DFT results

At the r2SCAN+rVV10 level, Co/Cu(110) (single adatom, 3% biaxial tensile strain) shows a distance to the nearest Cu atom (at the easiest hop's saddle) of 2.32 Å, a height above the clean surface's outermost atom (at the easiest hop's saddle) of 1.06 Å, a Bader charge (at the easiest hop's saddle) of 0.17 e and a magnitude of its Hirshfeld spin moment (at the easiest hop's saddle) of 2.07 μB.